When a C atom (in C3H9Si; bonded to 3 H and Si; one of 3 alike) of reacted SiHMe3 (split into C3H9Si (on O) and OH (with O from the slab, with no bond to the surface)) on pristine Cu2O(111) (adsorbed at a surface density of 0.81 × 10¹⁴ per cm²) is calculated with r²SCAN on r²SCAN+rVV10 geometries (remark: another termination may be more stable; the surface is metastable, as it has a lower form; includes a rearrangement of the slab; other products may be lower), the ground-state q_Bader(C) is -0.80 e, the final-state Bader charge of C, including the core-hole charge is -1.43 e, the Bader electrons gained by the adsorbate upon core-hole creation (overestimates the charge transfer) is 0.11 and the difference between the highest and lowest initial-state C 1s shifts of like atoms is 0.18 eV.
When a C atom (in C3H8N; bonded to 3 H and N) of reacted Ti(NEtMe)4 (split into C9H24N3Ti (on Si and Ti) and C3H8N (on Ti)) on clean C54 TiSi2(001) surface (adsorbed at a surface density of 0.64 × 10¹⁴ per cm²) is calculated with r²SCAN on r²SCAN+rVV10 geometries (remark: the thin slab distorts; the surface is metastable, as it has a lower form; other products may be lower), the ground-state q_Bader(C) is 0.34 e, the final-state Bader charge of C, including the core-hole charge is -0.78 e and the Bader electrons gained by the adsorbate upon core-hole creation (overestimates the charge transfer) is 0.52.